Calculated properties

| Compound | Symmetry | System | Functional | Result |
|---|---|---|---|---|
| TiTaMn2Ge2 | No. 189 | - | r2SCAN | volume 15 Å³ per atom |
| FrHgSb (11-20) surface | No. 194 | - | r²SCAN+rVV10 | surface energy 0.3 J/m² |
| Ca3AlAs3 | Cmce | - | r2SCAN | formation energy -1.2 eV per atom |
| Mo6OsSi | No. 200 | - | r2SCAN | shear modulus 119 GPa; Young's modulus 313 GPa |
| Fe4Co4C (211) surface | No. 139 | - | r2SCAN | work function 4.2 eV |
| SrC3 | No. 12 | - | r²SCAN+rVV10 | volume 13 Å³ per atom |
| Sr2YPbN | No. 123 | - | r²SCAN+rVV10 | magnetic moment 0.0 μB per atom |
| CaAg2VO4 | No. 2 | spin polarization neglected | r²SCAN+U | computed band gap 0.0 eV |